DFT results

the TiC/2.1 nm HfO2/0.5 nm SiO2 gate stack with 2 Al in the cap plane, 3 vacancies in the oxygen plane, 4 vacancies in the contact plane, and 3 N and 1 O in the second plane was studied in our DFT code (PBE), where its threshold voltage equals 1.05 V, its log10 of the gate leakage current density equals -12.4 A/cm², its channel sheet carrier density equals 1.32e-06 10¹²/cm², its effective work function equals 5.25 eV and its interface separation work (W_sep) equals 7.47 J/m^2. Within our DFT code (LDA), the TiN-gated HfO2/SiO2 bilayer (1.8 nm/0.7 nm) containing 1 cap-plane Al along with 3 O-plane and 4 contact-plane vacancies is found to have a threshold voltage of 0.349 V, a log10 of the gate leakage current density of -4.13 A/cm², an effective work function of 4.55 eV and an interface separation work (W_sep) of 10.5 J/m^2. the HfN-gated HfO2/SiO2 stack (t_HfO2 = 2.83 nm, t_SiO2 = 0.5 nm, Al ×1 in cap plane, C ×2 and N ×1 in O plane) was studied in VASP (PBE), where its threshold voltage equals 0.315 V, its log10 of the gate leakage current density equals -7.54 A/cm², its channel sheet carrier density equals 5.67 10¹²/cm² and its effective work function equals 4.52 eV. Within VASP (PBE), MoC/2.2 nm HfO2/1 nm SiO2 (cap plane: 2 Y, contact plane: 1 Ta + 3 Ti) is found to have a threshold voltage of 0.249 V, a log10 of the gate leakage current density of -7.26 A/cm² and an effective work function of 4.48 eV.